Computed values

compound  symmetry  case  theory  result
CuHgSBr  Pmma  -  HSEsol  calculated maximum gap around the Fermi energy 1.544 eV; calculated energy gap between occupied and unoccupied states 1.544 eV
YSc₅N₆(100) surface  C2/m  4.9-Å-thick slab  DFT (PBE)  E_vac − EF 3.41 eV
VNbO4  Cmmm  -  DFT (PBE)  lattice constant a 6.624 Å; cell parameter along the b axis 6.731 Å; c-axis length 3.002 Å; mass density 5.157 g/cc; nearest-neighbor distance averaged over all atoms 2.000 Å; average distance between Nb and its 6 nearest neighbours 2.011 Å
aluminum nitride(110) surface  F4̄3m  15.5-Å-thick slab  DFT (r2SCAN)  surface energy γ 2.54 J m-2
tellurium-I(101̄1) surface  -  11.6-Å-thick slab  PET-MAD-S 1.6 (machine-learned potential)  surface energy γ 0.33 J m-2
β-tin silicon  I4₁/amd  Mn_Si, 1/32 substitution  DFT (PBE)  density of states within about 0.4 eV of the Fermi energy 0.382 states/eV per atom; spin polarization P close to the Fermi level -7.78 %; net μ_spin per cell 2.663 μ_B; largest single-site spin moment (m_max) 2.675 μ_B
CdCl2-type cobalt(II) chloride  R3̄m  sheet, N = 4 layers  rev-vdW-DF2  nearest-neighbor distance averaged over all atoms 2.415 Å; thickness t measured between outermost atomic centres 19.97 Å; average interlayer spacing 5.760 Å
Cs₂LiAgCl₄  P4mm  -  SevenNet-0 (machine-learned potential)  ΔHf -1.64 eV per atom